GGA-PBEsol run on Cu4Zn2Si2Se5S3 [P1], +4.5% shear strain between [001] and [100] (remark: doubtful) finished: static dielectric constant κ = 10.9
GGA-PBEsol run on ordered Rb0.5K0.5TlBr0.5Cl1.5 [Pm] finished: static dielectric constant κ = 11.7
r²SCAN run on Na2YAgI2Br4 [P1] finished: static dielectric constant κ = 7.4
GGA-PBEsol run on Al2B3N5 [I-4m2], at 8 GPa finished: static dielectric constant κ = 9.1